DFT results

Sr2OCl2 [Ibam] by G0W0 with spin-orbit coupling → theoretical E_gap 5.83 eV
Zn4Si [R-3m], no spin by r2SCAN → theoretical E_gap 0.00 eV
GaSi4C4N [R3m] by HSEsol → theoretical E_gap 2.80 eV
BiTe4I [P3m1] by HSE06 → theoretical E_gap 0.95 eV
PbRhMg5 [P4/mmm] by r2SCAN → theoretical E_gap 0.00 eV
TiO2 [C2/m] by r2SCAN → theoretical E_gap 3.31 eV; vs experiment: TiO2 (phase not stated): band gap 3.0 eV (298 K)
thortveitite-type In2Ge2O7 by HSEsol → theoretical E_gap 3.97 eV; vs experiment: band gap 4.43 eV
Al3Fe [P42/mnm] by HSE06 → theoretical E_gap 0.65 eV
Ga8In4Zn2Li6Se12S5 [P-3m1] by HSE06 → theoretical E_gap 1.27 eV
BP7O10N6 [P1] by GW (G₀W₀@r2SCAN) → theoretical E_gap 8.66 eV
wurtzite CdSe [P63mc] by HSEsol → theoretical E_gap 1.48 eV; vs experiment: band gap 1.74 eV (α, 298 K)
InCsO2 [Pbca] by HSE06 → theoretical E_gap 3.50 eV